Simulation summary

orthorhombic AuTlGa (#74) / GGA-PBE / mean distance from Ga to its 15 nearest neighbours 3.444 Å